DFT results

r2SCAN+rVV10 predicts that a freestanding HfO2 thin film with (111) surfaces and 8 cation layers derived from the cubic P-43m structure (bare surfaces, constrained to its original symmetry) (remark: not checked against measurements) has an energy of the uncleaved crystal above the bulk monoclinic phase (space group P21/c) of 152.1 meV per cation.